Simulation summary

compound, system, theory, remark, ground-state q_Bader(Mo) [e], "QTAIM charge of Mo in the presence of the core hole, including the hole's charge [e]"
bare Mo(110) surface, "surface Mo atom (bonded to H and 10 Mo, and to Si of the adsorbate; level with the adsorbate-free surface's top heavy atom; one of 4 alike) beside the adsorbed product of the step Si2H6 → SiH3* + SiH3*, θ = 0.89 nm⁻²", r²SCAN on r²SCAN+rVV10 geometries, the product may have lower forms, 0.12, -0.36